{"formula": "fluorinated monoclinic HfO₂(1̄11) with a surface F density of 18.3 × 10¹⁴ cm⁻²", "case": "N atom (bonded to 2 C and Hf; one of 3 alike) of intact adsorbed Hf(NEtMe)4, adsorbed at a surface density of 0.76 × 10¹⁴ per cm²", "xc": "r²SCAN on r²SCAN+rVV10 geometries", "remark": "the surface is metastable, as it has a lower form; a bond of the surface opens", "Q_Bader of N (ground state) [e]": -1.28, "net Bader charge of the core-ionized nitrogen atom, core-hole charge included [e]": -1.19, "Bader electrons gained by the adsorbate upon core-hole creation (overestimates the charge transfer)": 0.08, "spread of the N 1s initial-state shifts across like atoms (highest minus lowest) [eV]": 0.26}
{"formula": "β-Si₃N₄ (0001) surface without adsorbates", "case": "surface N atom (bonded to 2 Si, and to Ti of the adsorbate; 0.3 Å below the adsorbate-free surface's top heavy atom; N-Si 1.70 to 1.75 Å, N-adsorbate Ti 2.13 Å; one of 2 alike) beside reacted Ti(NMe2)4 (split into C6H18N3Ti (on N and Si) and C2H6N (on Si)), adsorbed at a surface density of 0.67 × 10¹⁴ per cm²", "xc": "r²SCAN on r²SCAN+rVV10 geometries", "remark": "the surface is metastable, as it has a lower form; other products may be lower", "Q_Bader of N (ground state) [e]": -2.08, "net Bader charge of the core-ionized nitrogen atom, core-hole charge included [e]": -1.62}